At the RPBE level, the Mg atom at the [1-100]-axis symmetric tilt grain boundary on the (11-22) plane of hcp Ru (one segregated atom for every 0.95 nm² of boundary) (remark: the same calculation in r2SCAN missed its lab check) shows a segregation energy from a substitutional site in bulk Ru (negative if bound) (most stable site) of -0.46 eV.
At the r2SCAN level, Zn at the Ru(0001)/TiN(001) coincidence interface (most compressed Ru site, solute density 1/1.01 nm⁻², coincidence cell 16:11, twist 4.3°, ε(TiN) = 3.1%, -0.2%) (remark: not checked against measurements; an idealized interface, with no sites tried inside the TiN) shows a segregation energy from a substitutional site in bulk Ru (negative if bound) of -0.44 eV.
At the r²SCAN+rVV10 level, P at the coincidence interface of Ru(0001) with two sheets of graphene (0.82 nm² per solute atom, 13:16 coincidence of surface unit cells, 13.9° in-plane rotation, strain in graphene of -1% and -1%) (remark: not checked against measurements; an idealized interface, with no sites tried inside the graphene) shows a segregation energy from a substitutional site in bulk Ru (negative if bound) (most stable site) of -1.89 eV.